When Sc8CdAg3 (C2/m) is calculated with DFT (LDA) (remark: doubtful: it includes the strain energy of another functional's geometry), the formation energy from the elements is -0.13 eV/atom. When Ag4TeSeS6 (P1) is calculated with PET-MAD-S 1.6 (machine-learned potential), the formation energy from the elements is -0.08 eV/atom. We ran PET-MAD-S 1.6 (machine-learned potential) on Lu2 Pd6 Sc3 Y1 (Immm, No. 71) and found that its formation energy from the elements is -0.92 eV/atom. We ran r2SCAN+SOC on Ag1 F12 Ta2 (P-1, No. 2) (remark: doubtful: it includes the strain energy of another functional's geometry) and found that its formation energy from the elements is -3.03 eV/atom.